Li2ZnGe (space group F-43m)
functional: AM05
calculated bandgap: 0.00 eV

monoclinic Hg4SSeTe2 (space group P2/m, monoclinic)
functional: GGA-PBE
ΔHf: 0.02 eV/atom

trigonal ZrSSe (space group P3m1, trigonal)
functional: PBE+D3(BJ)
K0: 38 GPa

monoclinic aluminum chloride (AlCl3) (space group C2/m, monoclinic), pressurized to 2 GPa
functional: PBE+D3(BJ)
me*: 0.88 m_0

tetragonal ZnGeO2 (space group P4mm, tetragonal)
functional: rev-vdW-DF2
volume per atom: 15.0 Å³/atom

cubic AuPt7 (space group Fm-3m, cubic)
functional: GGA-PBEsol
remark: doubtful: it includes the strain energy of another functional's geometry
ΔHf: 0.05 eV/atom

Tl2MnGeTe4 (space group I-42m), +1.2% biaxial strain in the (001) plane
functional: RPBE
net spin moment: 0.00 μ_B/atom

orthorhombic TaTiHf2Si4 (space group Pmmm, orthorhombic), pressurized to 12 GPa
functional: WC
electronic density of states near the Fermi level (within about 0.2 eV): 0.481 states/eV per atom